Computed values

At the RPBE on rescaled r2SCAN geometries level, a Br_i center in Al2Au (Fm-3m, #225) (p(HBr) = p(H2) = 1 bar, assuming no compound formation) (remark: not checked against measurements; the lowest interstitial has a host atom off its site, which may take a high barrier to reach; in the undisturbed crystal it would dissolve less, bind to vacancies much more strongly and perhaps move faster) shows a base-10 logarithm of the solid solubility of bromine at 100 °C in atoms per matrix atom of -53.9, a base-10 logarithm of the solid solubility of bromine at 400 °C in atoms per matrix atom of -31.7 and a base-10 logarithm of the solid solubility of bromine at 800 °C in atoms per matrix atom of -21.4.